DFT results

With DFT-PBEsol, we obtain for KMgYH6 (P3m1) an E_f of -0.31 eV per atom.

With DFT-PBEsol, we obtain for Ge2 Ir1 Pt3 Si2 (Pm) ((010) biaxial strain, ε = -1.5%) a unit-cell parameter a of 5.505 Å, a b-axis length of 3.696 Å, a cell parameter along the c axis of 5.937 Å, a ρ of 13.46 g/cm3, a mean nearest-neighbour distance of 2.433 Å and a minimum distance from Ir to its nearest neighbors of 2.393 Å.

With MACE-MPA-0 (machine-learned potential), we obtain for Nb2 Ru5 Ti3 (P2/m) (under uniaxial strain of +1.6% in the [100] direction, other dimensions fixed) an elastic strain energy of 3.632 meV per atom and a uniaxial tensile stress (negative in compression) of 4.688 GPa.

Calculations on CsCl-type CoAl (+4.5% strain applied along the [111] axis) with SevenNet-0 (machine-learned potential) yield an elastic strain energy of 15.91 meV per atom and a uniaxial tensile stress (negative in compression) of 8.843 GPa.

Calculations on Au1 O2 (Cmcm) with rVV10 yield an E_f of 0.08 eV per atom.

Calculations on Ti2Pt2S7Se (Cm) with DFT-PBE yield a ρ of 5.417 g/cm3, a mean nearest-neighbour distance of 2.363 Å, a unit-cell parameter a of 11.74 Å, a b-axis length of 7.308 Å, a cell parameter along the c axis of 6.895 Å and a lattice parameter β (conventional cell) of 125.1 degrees.

Calculations on N1 Nb1 (Fm3̄m) with DFT-PBE (remark: without LO-TO splitting) yield a highest-frequency Γ mode without LO–TO splitting of 379 cm⁻¹.

With PBEsol+D3(BJ), we obtain for As1 In3 P2 (Cc) (+1% strain applied along the [001] axis) a theoretical energy gap of 0.21 eV.